Calculated properties

We ran GGA-PBEsol on Zn2SiO4-V and found that its electron effective mass is 0.30 m_e.